Simulation summary

gas-phase reaction BH2OCH(CH2N(CH3)2)(CH3) → CH3N(CH3)CH2CHCH2 + BH2OH by RPBE//PBE0-D3(BJ) (remark: the same calculation in ωB97M-V missed its lab check on main-group barriers) => ΔH‡ at 298 K for one step 236.1 kJ mol⁻¹
elemental silicon, pair made of hydrogen in an interstitial position and oxygen in an interstitial position, charge +1, Cs symmetry, local vibrational mode: the 3rd highest of 4, shared by the defect's O and H by DFT (r2SCAN) => harmonic vibrational frequency 1044 cm-1, ω_harm (64-site cell, 1 k-point) 1038 cm-1, harmonic wavenumber after ¹⁶O → ¹⁸O isotopic substitution of the defect's oxygen 1005 cm-1, ω_harm (²⁸Si → ³⁰Si at one Si 1.58 Å from defect H) 1038 cm-1
reaction Ti(N(CH3)2)3(Cp)* → Ti(CH3NCH2)(N(CH3)2)2(Cp)* + H* on Al-terminated Al3Ti(110) by optB88-vdW//rev-vdW-DF2 (remark: the same calculation in rev-vdW-DF2 missed its lab check) => barrier height from the adsorbed reactant to the transition state 1.25 eV, transition-state level on the energy profile, with the gas-phase reactant as zero 0.02 eV
Ti on In's site with added H near the interface of amorphous Al2O3 on amorphous In3GaZn2O8, 2.3 Å into the amorphous In3GaZn2O8 from interface 1 by hybrid DFT (HSE06) (remark: one site in one model; not checked against measurements) => energy of reaction for passivation, atoms referenced to H2 molecules, Fermi energy at midgap of a-In3GaZn2O8 (negative = exothermic) -1.88 eV
alpha-quartz SiO2 (P3221), interstitial Na, charge 0, spin 1/2, about C1 symmetry, nucleus: O with 2 Si at 1.60 to 1.71 Å and 1 Na at 2.34 Å, 1.71 Å from the atom with the most spin by r2SCAN on HSE06 geometries (remark: this charge is never the stable one) => ¹⁷O quadrupole coupling constant -5.12 MHz, spin density integrated over the atom's Voronoi cell 0.020 electrons
chlorinated monoclinic HfO2(-111) holding 2.3 terminal Cl atoms and 6.9 bridging Cl atoms per nm², etch step *HfCl2 + *O + HF(g) + H2O(g) → *HfCl2-F + *O-H + H2O(g) (HF splitting its H-F bond over HfCl2 and O, with H2O as the proton's relay), at a site where one Hf atom starts bonded to O at 1.98, O at 2.03, O at 2.06, O at 2.17, O at 2.31, Cl at 2.42, Cl at 2.73 Å, 1.31 nm² cell by ωB97M-V//r2SCAN+rVV10 (remark: not checked against measurements; a better way to the gas may need less; includes the strain of a crowded layer) => product desorption energy 0.75 eV
O⁻ formation by electron impact on gas-phase Ge(O)H2 (ion-pair channel, with GeH2⁺ left as a weakly bound complex) by CCSD(T)//ωB97X-D3(BJ) (remark: not checked against measurements) => thermodynamic threshold energy at 0 K 12.12 eV
La-doped antipolar orthorhombic Pbca Hf0.5Zr0.5O2 with 6.25% La on the cation sites and 1.56% charge-compensating O vacancies on the O sites, Hf15Zr15La2O63 SQS supercell, one configuration, matched to the polar phase's (111) plane at +3% biaxial strain, own lowest-energy orientation by DFT (r2SCAN) (remark: not checked against measurements) => film energy relative to the polar orthorhombic phase (Pca2_1) film -2.5 meV per formula unit
glassy InGaZnO4, O atom (bonded to 1 In, 1 Ga and 1 Zn at 1.83 to 2.14 Å), quenched structure 8, no defects by LAK on r2SCAN geometries (remark: such values missed their lab check; a learned potential made the glass) => electric quadrupole coupling constant C_Q of the O-17 nucleus 4.40 MHz
rhodium interstitial in amorphous SiO2, total charge -1, EF halfway between the band edges, sample mean over cells with the metal at each cell's lowest-energy site by HSE06 on r2SCAN geometries (remark: not checked against measurements; a learned potential made the glass) => formation energy with μ_Rh set to the energy of an isolated Rh atom 0.72 eV
amorphous multicomponent oxide with In, Ga and Zn cations in a mole ratio of 3:1:2, Zn atom (bonded to 4 O at 1.91 to 2.06 Å), quenched structure 2, no defects by r2SCAN with semicore states (remark: such values missed their lab check; a learned potential made the glass) => C_Q (e²qQ/h) of ⁶⁷Zn 26.2 MHz
gas-phase reaction HfCp2Cl2 + SiH(OSiH3)3 → Hf(Si(OSiH3)3)CpCl2 + CpH, second reactant: a molecular model of a hydride; surface modeled: silica by PBE0-D3(BJ)//ωB97X-D3(BJ) (remark: not checked against measurements) => ΔrH(298 K) 166.5 kJ mol⁻¹
gas-phase reaction InHBr2 → InBr2 + H by a collision-limit estimate on ωB97M(2)//PBE0-D3(BJ) (remark: not checked against measurements) => upper-limit estimate of log10(k∞ / s⁻¹) at T = 200 °C -14.1, upper-limit estimate of log10(k∞ / s⁻¹) at T = 300 °C -8.8, upper-limit estimate of log10(k∞ / s⁻¹) at T = 400 °C -5.0
wurtzite GaN with 33.3% Yb on the cation sublattice, cell relaxed to zero stress, single Ga32Yb16N48 SQS, lowest-energy polarization inversion path found with no imposed uniformity, 48 f.u. by HSE06 on r2SCAN+rVV10 geometries (remark: 4f levels left out) => computed VBM–CBM gap (at the transition state) 2.8 eV
gaseous MgCp2(NH2Me) by PBE0-D3(BJ) => shortest centre–ligand Mg–C bond length 2.305 angstrom, longest Mg-C bond length, centre to ligand 3.324 angstrom, distance from the central Mg to the ligand N atom 2.125 angstrom, IAO atomic charge at the Mg center 1.69 e, Bader charge of the central Mg atom 1.70 e
bare Cu(100), ordered monolayer of the carboxylic acid C9H18O2 (R-COOH → RCOO* + ½ H2, R = octyl), 3.94 molecules per nm², 1 per cell by r2SCAN+rVV10 on rev-vdW-DF2 geometries (remark: not checked against measurements) => ΔE_rxn per molecule (vs uncoated surface + gas, negative if favourable) -1.84 eV, substrate work function before coating 4.66 eV
V_O near the a-SiO2/a-InGaZnO4 interface, model 2, 2.3 Å into the amorphous InGaZnO4 from interface 1, total charge +2, reaction: H in the O vacancy + H on a nearby anion → the vacancy + H2 by HISS (remark: one path at one site in one model; an end point may not be fully relaxed; may include a change elsewhere in the stack; the path dips below its start; the reactants have a lower arrangement; not checked against measurements) => reaction energy 1.40 eV
rutile tin(IV) oxide (P4_2/mnm, No. 136), oxygen self-interstitial, most stable geometry for each charge state by DFT (r2SCAN) (remark: not checked against measurements) => algebraically smallest eigenvalue of Pij, the elastic dipole tensor, in the 0 charge state (positive if the crystal expands) 0.4 eV, intermediate eigenvalue of the elastic dipole tensor in charge state 0 (positive for lattice expansion) 11.3 eV, P1 in the 0 charge state (elastic dipole principal values ordered P1 ≥ P2 ≥ P3, positive for dilatation of the crystal) 13.4 eV
magnesium monoxide, platinum-for-magnesium substitution, +2 charge state, excluding phonon scattering by free carriers by PBEsol (partly with r2SCAN force constants) + T-matrix and Boltzmann transport (remark: the same calculation in r2SCAN missed its lab check on dopants that give free carriers; the defect's scattering is probably a little low) => concentration of defects at which the phonon thermal conductivity at 300 K falls by 10% 1.6e+19 per cm³, concentration of defects at which the phonon thermal conductivity at 300 K falls by 50% 2.2e+20 per cm³
clean Si(001)-(2×1) capped with a single atomic layer of Ge, neutral Sn atom on Si's site, lateral cell area of 2.36 nm² by HSE06-D3(BJ)//r2SCAN+rVV10 (remark: r2SCAN+rVV10 missed its lab check) => segregation energy from the ninth to the second atomic layer, negative if favourable -0.34 eV, third-layer segregation energy between the dimer rows, referenced to the ninth layer, negative if favourable -0.25 eV, energy of the atom in the third layer under a dimer row relative to the ninth layer -0.06 eV, ΔE_seg (L9 → L4, trough site between dimer rows), <0 favourable -0.20 eV, segregation energy from layer 9 to layer 4 (beneath a dimer row), negative if favorable 0.08 eV, E_seg, 9th → 6th layer (negative if favorable) -0.02 eV
gaseous Si(OH)3(OEt), name: ethoxytrihydroxysilane by ωB97X-D3(BJ) => distance from the Si centre to the nearest ligand O atom 1.626 angstrom, longest center-to-ligand Si–O distance 1.637 angstrom, narrowest O–Si–O angle 106 deg, largest angle subtended at Si by two O atoms 116 deg
germanium (Fd-3m, No. 227), constant hydrostatic P = 8 GPa, tension ∥ [100], other σij relaxed, σ and ε referenced to the state under P alone by DFT (r2SCAN) (remark: past the first instability in r2SCAN) => d_min(Ge–Ge) at peak stress (neighbor pairs of the unstrained lattice) 2.5 angstrom, max. Ge-Ge interatomic distance at max. stress (zero-strain neighbor list) 2.50 angstrom
amorphous multicomponent oxide with In, Ga and Zn cations in a mole ratio of 1:3:2, Zn atom (bonded to 4 O; 3.28 Å from the defect) at an O vacancy holding one H (charge +1; as H on metal; the missing O was bonded to 2 Ga and 1 Zn; nearest metals Ga at 1.7 Å, Zn at 1.9 Å, Ga at 2.1 Å, Ga at 2.9 Å and In at 3.5 Å) by LAK on r2SCAN geometries (remark: such values missed their lab check; a learned potential made the glass) => C_Q (e²qQ/h) of ⁶⁷Zn 23.4 MHz
interstitial tungsten embedded within a suspended 2H-phase WSe2 monolayer subjected to 4% equibiaxial tension by r2SCAN+rVV10 (remark: not checked against measurements) => formation energy of the neutral defect relative to bulk bcc W 3.27 eV, formation energy of the neutral defect under W-rich conditions 3.27 eV, formation energy of the neutral defect under Se-rich conditions 4.75 eV
sulfur adatom on free-standing single-layer 1T-HfS2 by r2SCAN+rVV10 => preferred charge state when the Fermi level lies at the middle of the band gap 0.00 e
Pca2₁ ZrO2, (001)-oriented film, -3% biaxial strain by DFT (LDA) (remark: not checked against measurements) => mean static k value at fixed strain 22.7, ε⊥ (static, normal to the film plane, fixed strain) 24.9, ⟨ε∞⟩ 5.52, long-axis (a) static dielectric constant, strain-clamped 19.5, constant-strain static dielectric constant, b-axis component 23.8, static dielectric constant along the polar c axis at fixed strain 24.9
tetragonal (P42/nmc) ZrO2 with Gd on 6.25% of the cation sites and compensating vacancies on 1.56% of the O sites, stress-free, one quasi-random Zr30Gd2O63 cell by r2SCAN+rVV10 (remark: not checked against measurements) => ⟨ε∞⟩ 5.05
InP(110) slab with 4.1 HCl per nm² adsorbed on its originally bare surface, A = 1.47 nm² per surface cell by r2SCAN+rVV10 => mean net atomic charge (Bader) of added Cl with 1 In neighbors -0.61 e, d(Cl-In), mean for added Cl bonded to 1 In 2.368 angstrom
clean tungsten (110) surface, pentanenitrile adsorbed, 1.13 nm² slab cell, gas phase at 10 Pa by transition-state theory on r2SCAN+rVV10 => lg θeq for molecular adsorption at 250 °C, with no reactions considered 0.0
anatase TiO2 with 1 Zn for Ti and 2 F for O in 8 formula units, lowest arrangement found, stress-free, space group P-42m, the ideal anatase cell's axes a ≤ b by PBEsol on r2SCAN+rVV10 geometries (remark: not checked against measurements) => site-averaged aa component of the O Born effective charge tensor -2.88 e, mean O BEC along b -2.88 e, avg. O Born effective charge (BEC, cc component) -2.87 e, site-averaged aa component of the F Born effective charge tensor -2.08 e, mean F BEC along b -2.08 e, avg. F Born effective charge (BEC, cc component) -1.11 e
Ir (Fm-3m), free-standing 3.11 nm thick (111) film, 14 atomic layers, 300 K, current along [10-1] by PBEsol on rescaled r2SCAN geometries (remark: not checked against measurements) => ballistic Landauer conductance per unit width at μ − EF = -0.2 eV 70.6 G₀/nm, ballistic Landauer conductance per unit width at μ − EF = -0.1 eV 70.5 G₀/nm, ballistic Landauer conductance per unit width at μ − EF = +0.1 eV 70.4 G₀/nm, ballistic Landauer conductance per unit width at μ − EF = +0.2 eV 68.8 G₀/nm
non-polar orthorhombic HfO2 (space group Pbcn) doped with 3.12 cat.% Mn and charge-balanced by oxygen vacancies on 1.56% of oxygen sites, 0 GPa, Hf31MnO63 quasirandom supercell, single configuration by r2SCAN+rVV10 (remark: not checked against measurements) => short lattice constant of the pseudocubic cell 4.908 angstrom, intermediate pseudocubic lattice parameter 5.205 angstrom, largest pseudocubic lattice parameter 5.697 angstrom